First-principles data

atomic O on the Si-terminated ZrSi2(021) surface, axes c < a < b, 1.6 O atoms/nm², most stable site
functional: r2SCAN+rVV10 on rescaled rev-vdW-DF2 geometries
remark: the same calculation in rev-vdW-DF2 missed its lab check on pure metals
reaction energy for H2O(g) → O(ads) + H2(g) (negative if exothermic): -1.51 eV

reaction N2H4* + F* → NH2NH* + HF* on Rh(111) precovered with 9.9 F per nm², 1.01 nm² cell
functional: harmonic transition-state theory on r2SCAN+rVV10//rev-vdW-DF2
remark: the same calculation in rev-vdW-DF2 missed its lab check on clean surfaces' barriers; the slab's lower magnetic state isn't used
log10 of the forward reaction rate per site in s⁻¹ at unit coverages and 200 °C: 6.2
log10 of the forward reaction rate per site in s⁻¹ at unit coverages and 300 °C: 7.4
log10 of the forward reaction rate per site in s⁻¹ at unit coverages and 400 °C: 8.3

single Ti atom adsorbed at a close-packed step of Ag(100)
functional: transition-state theory on PBEsol with r2SCAN+rVV10's prefactor
remark: the same calculation in r2SCAN+rVV10 missed its lab check on barriers; the adatom is metastable, as it's lower once it enters or rearranges the surface
single-path hop rate of a step-attached adatom along the step foot at 25 °C: 580000 s⁻¹
single-path hop rate of a step-attached adatom along the step foot at 100 °C: 1.3e+07 s⁻¹
single-path hop rate of a step-attached adatom along the step foot at 250 °C: 4.5e+08 s⁻¹
single-path hop rate of a step-attached adatom along the step foot at 400 °C: 3.2e+09 s⁻¹

SiH2I* on Ni/Si-terminated NiSi(111) precovered with 7.8 Ni*/nm², 1.16 nm² cell
functional: rev-vdW-DF2
remark: a bond is so stretched that an adsorbate may be little more than its pieces
q_Bader(ads): 0.05 e
ΔWF on adsorption: 0.08 eV
upper end of the adsorbate's harmonic vibrational spectrum: 2119 cm^-1

CH3CH(CH3)O/Co(0001)
functional: rev-vdW-DF2
shortest adsorbate-to-substrate O–Co bond distance: 1.98 angstrom
C-C bond length of the adsorbed species: 1.52 angstrom
r(C–O) within the adsorbate: 1.46 angstrom

amorphous mixed oxide of indium, gallium and zinc in the atomic proportions 1:1:2, Zn atom (bonded to 4 O; 2.95 Å from the defect) at an O vacancy (charge +2; the missing O was bonded to 1 Ga and 3 Zn; nearest metals Zn at 2.1 Å, Zn at 2.3 Å, Ga at 2.9 Å, Zn at 2.9 Å and Zn at 3.4 Å)
functional: LAK on r2SCAN geometries
remark: such values missed their lab check; a learned potential made the glass; the sign means little, as η is near 1
⁶⁷Zn quadrupole coupling constant (C_Q): -27.4 MHz

low-density amorphous structure of InGaZnO4 at 5.53 grams per cubic centimetre, Ga atom (bonded to 4 O; 3.90 Å from the defect) at an O vacancy with one H 2.7 Å away (charge -1; as H on metal; the missing O was bonded to 2 In and 1 Zn; the metals nearest to the vacant site are Zn at 1.7 Å, In at 1.7 Å, In at 2.3 Å, Zn at 3.2 Å and In at 3.3 Å)
functional: r2SCAN
remark: such values missed their lab check; a learned potential made the glass; metals trap two of the electrons, and in HSE06 such forms are almost never as stable as charge +1
C_Q(⁷¹Ga): -14.4 MHz
asymmetry ηQ of the quadrupole coupling tensor: 0.76

amorphous mixed oxide of indium, gallium and zinc in the atomic proportions 1:3:6, Ga atom (bonded to 4 O; 3.44 Å from the defect) at interstitial H (charge -1; as H on metal; nearest metals Zn at 1.6 Å, Zn at 1.8 Å, Ga at 2.5 Å, Zn at 3.1 Å and Zn at 3.3 Å)
functional: HSE06 on r2SCAN geometries
remark: such values missed their lab check; a learned potential made the glass; usually not the lowest form at this charge
C_Q(⁷¹Ga): 16.3 MHz

cubic carbon in Fd-3m, #227, magnesium–boron complex (Mg_C–B_C), charge 0, spin 1/2, about Cs symmetry, nucleus: Mg with 11 C at 1.87 to 2.59 Å and 1 B at 1.88 Å, part of the defect, 1.92 Å from the atom with the most spin
functional: r2SCAN on HSE06 geometries
²⁵Mg NQCC: -25.4 MHz
N↑ − N↓ in the atom's Voronoi cell: 0.057 electrons

hydroxylated α-Al2O3(0001), with 15.3 bridging OH per nm², then modified (OH replaced by Cl: 15.3 per nm²), recoil ejection of Al2Cl5 from the surface, kick along the outward normal to the group Al2Cl5 as a whole, which has 2 Al-Cl bonds to the surface and whose Al lies 1.71 Å below the highest atom, 1.37 nm² cell at 0 K
functional: HSE06 on r2SCAN geometries
remark: not checked against measurements
E_removal (neutral Al2Cl5 to infinite separation, unrelaxed): 4.88 eV

gallium arsenide, vacancy–tin complex (V_As–Sn_Ga), charge +1, spin 1/2, about Cs symmetry, nucleus: Ga with 4 As at 2.45 to 2.47 Å, 4.15 Å from the atom with the most spin
functional: PBEsol on HSE06 geometries
remark: this charge is never the stable one
N↑ − N↓ in the atom's Voronoi cell: 0.026 electrons

gaseous Zn(C2H5)2, 10 Pa in 100 Pa of N2
functional: unimolecular rate theory on ωB97M-V//PBE0-D3(BJ)
remark: this method missed its lab check on main-group rates; faster routes may be missing
log10(k_tot/s⁻¹) for one-step unimolecular decomposition at 100 °C: -14.2
log10(k_tot/s⁻¹) for one-step unimolecular decomposition at 200 °C: -8.5
log10(k_tot/s⁻¹) for one-step unimolecular decomposition at 300 °C: -4.7
log10(k_tot/s⁻¹) for one-step unimolecular decomposition at 400 °C: -1.7
temperature giving a total first-order rate constant of 0.01 s⁻¹ for one-step unimolecular decomposition: 390 °C